DFT results

Within TASK, cubic Laves phase CuBe2 (remark: not checked against measurements) is found to have a ballistic conductance per area (across the (001) plane) of 0.580 ×10¹⁵ S/m², a ballistic conductance per area (across the (110) plane) of 0.567 ×10¹⁵ S/m², a ballistic conductance per area (across the (111) plane) of 0.559 ×10¹⁵ S/m² and a ballistic conductance per area (mean over all planes) of 0.570 ×10¹⁵ S/m².

BaPtAs2 in Cmcm (r2SCAN structure, axes c < a < b) was studied in DFT (PBEsol), where its ballistic conductance per area (across the (001) plane) equals 0.408 ×10¹⁵ S/m², its ballistic conductance per area (across the (100) plane) equals 0.367 ×10¹⁵ S/m², its ballistic conductance per area (across the (010) plane) equals 0.193 ×10¹⁵ S/m², its ballistic conductance per area (across the (110) plane) equals 0.360 ×10¹⁵ S/m², its ballistic conductance per area (across the (101) plane) equals 0.417 ×10¹⁵ S/m² and its ballistic conductance per area (across the (011) plane) equals 0.401 ×10¹⁵ S/m².

Within LAK, Zr3Cu4Si4 in Immm (r2SCAN structure, axes a < b < c) is found to have a ballistic conductance per area (across the (001) plane) of 0.389 ×10¹⁵ S/m², a ballistic conductance per area (across the (100) plane) of 0.356 ×10¹⁵ S/m², a ballistic conductance per area (across the (010) plane) of 0.482 ×10¹⁵ S/m², a ballistic conductance per area (across the (110) plane) of 0.394 ×10¹⁵ S/m², a ballistic conductance per area (across the (101) plane) of 0.355 ×10¹⁵ S/m² and a ballistic conductance per area (across the (011) plane) of 0.461 ×10¹⁵ S/m².

Within LAK, orthorhombic LuSn2 in Cmcm, #63 (r2SCAN-relaxed structure, c < a < b) is found to have a ballistic conductance per area (across the (001) plane) of 0.577 ×10¹⁵ S/m², a ballistic conductance per area (across the (100) plane) of 0.491 ×10¹⁵ S/m², a ballistic conductance per area (across the (010) plane) of 0.417 ×10¹⁵ S/m², a ballistic conductance per area (across the (110) plane) of 0.484 ×10¹⁵ S/m², a ballistic conductance per area (across the (101) plane) of 0.521 ×10¹⁵ S/m² and a ballistic conductance per area (across the (011) plane) of 0.577 ×10¹⁵ S/m².

HfRhSn in P-62m (r2SCAN structure) was studied in r2SCAN + SOC, where its ballistic conductance per area (across the (0001) plane) equals 0.493 ×10¹⁵ S/m², its ballistic conductance per area (across the (10-10) plane) equals 0.0657 ×10¹⁵ S/m², its ballistic conductance per area (across the (11-20) plane) equals 0.0647 ×10¹⁵ S/m² and its ballistic conductance per area (across the (10-11) plane) equals 0.430 ×10¹⁵ S/m².

Within HSE06 hybrid DFT, Pd2In in Pnma (r2SCAN structure, axes b < a < c) is found to have a ballistic conductance per area (across the (111) plane) of 0.589 ×10¹⁵ S/m².

orthorhombic CaAuGa in Pnma, #62 (r²SCAN geometry, b < a < c setting) was studied in DFT (PBEsol), where its ballistic conductance per area (across the (001) plane) equals 0.426 ×10¹⁵ S/m², its ballistic conductance per area (across the (100) plane) equals 0.322 ×10¹⁵ S/m², its ballistic conductance per area (across the (010) plane) equals 0.437 ×10¹⁵ S/m², its ballistic conductance per area (across the (110) plane) equals 0.405 ×10¹⁵ S/m², its ballistic conductance per area (across the (101) plane) equals 0.398 ×10¹⁵ S/m² and its ballistic conductance per area (across the (011) plane) equals 0.453 ×10¹⁵ S/m².

orthorhombic SrNbO3 (r²SCAN meta-GGA geometry, axes labelled b, c, a from longest to shortest) was studied in DFT (PBEsol), where its ballistic conductance per area (across the (001) plane) equals 0.512 ×10¹⁵ S/m², its ballistic conductance per area (across the (100) plane) equals 0.517 ×10¹⁵ S/m², its ballistic conductance per area (across the (010) plane) equals 0.444 ×10¹⁵ S/m², its ballistic conductance per area (across the (110) plane) equals 0.534 ×10¹⁵ S/m², its ballistic conductance per area (across the (101) plane) equals 0.451 ×10¹⁵ S/m² and its ballistic conductance per area (across the (011) plane) equals 0.531 ×10¹⁵ S/m².

Within LAK, Nb7B6C3 in Cmmm (r2SCAN structure, axes a < c < b) is found to have a ballistic conductance per area (across the (111) plane) of 0.334 ×10¹⁵ S/m².

Mg2Ir5ZnB2 in P4/mbm (r2SCAN structure) was studied in r2SCAN + SOC, where its ballistic conductance per area (across the (001) plane) equals 0.800 ×10¹⁵ S/m², its ballistic conductance per area (across the (100) plane) equals 0.323 ×10¹⁵ S/m², its ballistic conductance per area (across the (110) plane) equals 0.301 ×10¹⁵ S/m², its ballistic conductance per area (across the (101) plane) equals 0.766 ×10¹⁵ S/m² and its ballistic conductance per area (across the (111) plane) equals 0.737 ×10¹⁵ S/m².

Within HSE06 hybrid DFT, orthorhombic NiBi3 in Pnma, #62 (r²SCAN geometry, b < a < c setting) (remark: without dispersion, so weakly bound layers or chains may lie too far apart) is found to have a ballistic conductance per area (across the (111) plane) of 0.417 ×10¹⁵ S/m².

Within HSE06 hybrid DFT, tetragonal BaPd2P4 in I4/mmm, #139 (relaxed using the r2SCAN functional) is found to have a ballistic conductance per area (across the (001) plane) of 0.150 ×10¹⁵ S/m², a ballistic conductance per area (across the (100) plane) of 0.190 ×10¹⁵ S/m², a ballistic conductance per area (across the (110) plane) of 0.198 ×10¹⁵ S/m², a ballistic conductance per area (across the (101) plane) of 0.178 ×10¹⁵ S/m² and a ballistic conductance per area (across the (111) plane) of 0.184 ×10¹⁵ S/m².

L12 ScPt3 in Pm-3m (r2SCAN structure) was studied in r2SCAN + SOC, where its ballistic conductance per area (across the (001) plane) equals 0.683 ×10¹⁵ S/m², its ballistic conductance per area (across the (110) plane) equals 0.689 ×10¹⁵ S/m² and its ballistic conductance per area (across the (111) plane) equals 0.719 ×10¹⁵ S/m².

cubic LuRh3C in Pm-3m, #221 (relaxed using the r2SCAN functional) was studied in r2SCAN meta-GGA, where its ballistic conductance per area (across the (001) plane) equals 0.0776 ×10¹⁵ S/m², its ballistic conductance per area (across the (110) plane) equals 0.0685 ×10¹⁵ S/m² and its ballistic conductance per area (across the (111) plane) equals 0.0686 ×10¹⁵ S/m².

FeB-type HfSi in Pnma was studied in DFT (PBEsol) (remark: not checked against measurements), where its ballistic conductance per area (across the (111) plane) equals 0.249 ×10¹⁵ S/m² and its ballistic conductance per area (mean over all planes) equals 0.245 ×10¹⁵ S/m².

Within RPBE, cubic LiPd2Sn in Fm-3m, #225 (remark: not checked against measurements; the lattice has imaginary phonons at 295 K in one or more functionals) is found to have a ballistic conductance per area (across the (001) plane) of 0.876 ×10¹⁵ S/m², a ballistic conductance per area (across the (110) plane) of 0.861 ×10¹⁵ S/m², a ballistic conductance per area (across the (111) plane) of 0.877 ×10¹⁵ S/m² and a ballistic conductance per area (mean over all planes) of 0.869 ×10¹⁵ S/m².

tetragonal YIr2Si2 in I4/mmm, #139 was studied in TASK (remark: not checked against measurements), where its ballistic conductance per area (across the (001) plane) equals 0.528 ×10¹⁵ S/m², its ballistic conductance per area (across the (100) plane) equals 0.385 ×10¹⁵ S/m², its ballistic conductance per area (across the (110) plane) equals 0.366 ×10¹⁵ S/m², its ballistic conductance per area (across the (101) plane) equals 0.409 ×10¹⁵ S/m², its ballistic conductance per area (across the (111) plane) equals 0.390 ×10¹⁵ S/m² and its ballistic conductance per area (mean over all planes) equals 0.435 ×10¹⁵ S/m².

Within r2SCAN + SOC, β-NbPd3 in Pmmn (r2SCAN structure, axes c < a < b) is found to have a ballistic conductance per area (across the (001) plane) of 0.260 ×10¹⁵ S/m², a ballistic conductance per area (across the (100) plane) of 0.590 ×10¹⁵ S/m², a ballistic conductance per area (across the (010) plane) of 0.193 ×10¹⁵ S/m², a ballistic conductance per area (across the (110) plane) of 0.550 ×10¹⁵ S/m², a ballistic conductance per area (across the (101) plane) of 0.437 ×10¹⁵ S/m² and a ballistic conductance per area (across the (011) plane) of 0.259 ×10¹⁵ S/m².

orthorhombic SrAu2In2 in Pnma, #62 (r²SCAN geometry, b < a < c setting) was studied in r2SCAN meta-GGA, where its ballistic conductance per area (across the (001) plane) equals 0.297 ×10¹⁵ S/m², its ballistic conductance per area (across the (100) plane) equals 0.327 ×10¹⁵ S/m², its ballistic conductance per area (across the (010) plane) equals 0.449 ×10¹⁵ S/m², its ballistic conductance per area (across the (110) plane) equals 0.428 ×10¹⁵ S/m², its ballistic conductance per area (across the (101) plane) equals 0.325 ×10¹⁵ S/m² and its ballistic conductance per area (across the (011) plane) equals 0.437 ×10¹⁵ S/m².

Within DFT (PBEsol), B2 NiAl in Pm-3m (r2SCAN structure) is found to have a ballistic conductance per area (across the (001) plane) of 0.992 ×10¹⁵ S/m², a ballistic conductance per area (across the (110) plane) of 1.03 ×10¹⁵ S/m² and a ballistic conductance per area (across the (111) plane) of 1.08 ×10¹⁵ S/m².

Within TASK, orthorhombic Ni3Sn in Pmmn, #59 (a < b setting) (remark: not checked against measurements) is found to have a ballistic conductance per area (across the (111) plane) of 0.755 ×10¹⁵ S/m² and a ballistic conductance per area (mean over all planes) of 0.743 ×10¹⁵ S/m².

Within r2SCAN + SOC, orthorhombic Lu3Ir3Ga8 in Immm, #71 (r2SCAN-relaxed structure, a < b < c) is found to have a ballistic conductance per area (across the (001) plane) of 0.208 ×10¹⁵ S/m², a ballistic conductance per area (across the (100) plane) of 0.396 ×10¹⁵ S/m², a ballistic conductance per area (across the (010) plane) of 0.312 ×10¹⁵ S/m², a ballistic conductance per area (across the (110) plane) of 0.383 ×10¹⁵ S/m², a ballistic conductance per area (across the (101) plane) of 0.380 ×10¹⁵ S/m² and a ballistic conductance per area (across the (011) plane) of 0.296 ×10¹⁵ S/m².

orthorhombic TiIrGe in Pnma, #62 (r²SCAN geometry, b < a < c setting) was studied in r2SCAN meta-GGA, where its ballistic conductance per area (across the (001) plane) equals 0.512 ×10¹⁵ S/m², its ballistic conductance per area (across the (100) plane) equals 0.377 ×10¹⁵ S/m², its ballistic conductance per area (across the (010) plane) equals 0.415 ×10¹⁵ S/m², its ballistic conductance per area (across the (110) plane) equals 0.392 ×10¹⁵ S/m², its ballistic conductance per area (across the (101) plane) equals 0.451 ×10¹⁵ S/m² and its ballistic conductance per area (across the (011) plane) equals 0.454 ×10¹⁵ S/m².

Within LAK, HfVP in Pnma (r2SCAN structure, axes b < a < c) is found to have a ballistic conductance per area (across the (001) plane) of 0.339 ×10¹⁵ S/m², a ballistic conductance per area (across the (100) plane) of 0.346 ×10¹⁵ S/m², a ballistic conductance per area (across the (010) plane) of 0.292 ×10¹⁵ S/m², a ballistic conductance per area (across the (110) plane) of 0.303 ×10¹⁵ S/m², a ballistic conductance per area (across the (101) plane) of 0.341 ×10¹⁵ S/m² and a ballistic conductance per area (across the (011) plane) of 0.300 ×10¹⁵ S/m².

Within r2SCAN + SOC, orthorhombic Mo2C (r²SCAN meta-GGA geometry, axes labelled b, c, a from longest to shortest) is found to have a ballistic conductance per area (across the (001) plane) of 0.729 ×10¹⁵ S/m², a ballistic conductance per area (across the (100) plane) of 0.709 ×10¹⁵ S/m², a ballistic conductance per area (across the (010) plane) of 0.571 ×10¹⁵ S/m², a ballistic conductance per area (across the (110) plane) of 0.678 ×10¹⁵ S/m², a ballistic conductance per area (across the (101) plane) of 0.736 ×10¹⁵ S/m² and a ballistic conductance per area (across the (011) plane) of 0.679 ×10¹⁵ S/m².

Within DFT (PBEsol), spinel CuZr2S4 (relaxed using the r2SCAN functional) is found to have a ballistic conductance per area (across the (001) plane) of 0.319 ×10¹⁵ S/m², a ballistic conductance per area (across the (110) plane) of 0.345 ×10¹⁵ S/m² and a ballistic conductance per area (across the (111) plane) of 0.356 ×10¹⁵ S/m².

Within DFT (PBEsol), cubic Hf2Rh in Fd-3m, #227 (relaxed using the r2SCAN functional) is found to have a ballistic conductance per area (across the (001) plane) of 0.318 ×10¹⁵ S/m², a ballistic conductance per area (across the (110) plane) of 0.347 ×10¹⁵ S/m² and a ballistic conductance per area (across the (111) plane) of 0.361 ×10¹⁵ S/m².

orthorhombic ZrCuSi in Pnma, #62 (r²SCAN geometry, b < a < c setting) was studied in r2SCAN meta-GGA, where its ballistic conductance per area (across the (001) plane) equals 0.323 ×10¹⁵ S/m², its ballistic conductance per area (across the (100) plane) equals 0.471 ×10¹⁵ S/m², its ballistic conductance per area (across the (010) plane) equals 0.344 ×10¹⁵ S/m², its ballistic conductance per area (across the (110) plane) equals 0.370 ×10¹⁵ S/m², its ballistic conductance per area (across the (101) plane) equals 0.431 ×10¹⁵ S/m² and its ballistic conductance per area (across the (011) plane) equals 0.345 ×10¹⁵ S/m².

Within r2SCAN meta-GGA, hexagonal HfOsGe in P-62m, #189 (relaxed using the r2SCAN functional) is found to have a ballistic conductance per area (across the (0001) plane) of 0.753 ×10¹⁵ S/m², a ballistic conductance per area (across the (10-10) plane) of 0.234 ×10¹⁵ S/m², a ballistic conductance per area (across the (11-20) plane) of 0.232 ×10¹⁵ S/m² and a ballistic conductance per area (across the (10-11) plane) of 0.656 ×10¹⁵ S/m².

tetragonal Mg2Ir5BeB2 in P4/mbm, #127 (relaxed using the r2SCAN functional) was studied in r2SCAN + SOC, where its ballistic conductance per area (across the (001) plane) equals 0.855 ×10¹⁵ S/m², its ballistic conductance per area (across the (100) plane) equals 0.335 ×10¹⁵ S/m², its ballistic conductance per area (across the (110) plane) equals 0.319 ×10¹⁵ S/m², its ballistic conductance per area (across the (101) plane) equals 0.818 ×10¹⁵ S/m² and its ballistic conductance per area (across the (111) plane) equals 0.787 ×10¹⁵ S/m².

Li2PdH2 in I4/mmm (r2SCAN structure) was studied in r2SCAN + SOC, where its ballistic conductance per area (across the (001) plane) equals 0.0565 ×10¹⁵ S/m², its ballistic conductance per area (across the (100) plane) equals 0.253 ×10¹⁵ S/m², its ballistic conductance per area (across the (110) plane) equals 0.252 ×10¹⁵ S/m², its ballistic conductance per area (across the (101) plane) equals 0.243 ×10¹⁵ S/m² and its ballistic conductance per area (across the (111) plane) equals 0.248 ×10¹⁵ S/m².

Within DFT (PBEsol), AlB2-type TaB2 in P6/mmm, #191 (relaxed using the r2SCAN functional) is found to have a ballistic conductance per area (across the (0001) plane) of 1.31 ×10¹⁵ S/m², a ballistic conductance per area (across the (10-10) plane) of 1.29 ×10¹⁵ S/m², a ballistic conductance per area (across the (11-20) plane) of 1.30 ×10¹⁵ S/m² and a ballistic conductance per area (across the (10-11) plane) of 1.29 ×10¹⁵ S/m².